Computed values

- C28H28Cl2Sn2 (space group P-1): r2SCAN+rVV10 hole mass (at 25° from [111]) 2.3 m_e, hole mass (at 8° from [11−1]) 5.1 m_e, hole mass (at 24° from a) 7.3 m_e
- Mg(NH3)2Cl2 (space group Imma): r2SCAN+rVV10 hole mass (along b) 0.72 m_e, hole mass (along c) 2.4 m_e, hole mass (along a) 3.0 m_e
- CaBiS2Cl (space group C2/m): r2SCAN+rVV10 hole mass (at 2° from the normal to the bc plane) 1.4 m_e, hole mass (along b) 1.4 m_e, hole mass (at 2° from c) 12 m_e
- K3Mn2SnCl9 (space group P-3m1): r2SCAN+U+rVV10 hole mass (in the ab plane) 1.1 m_e, hole mass (along c) 6.5 m_e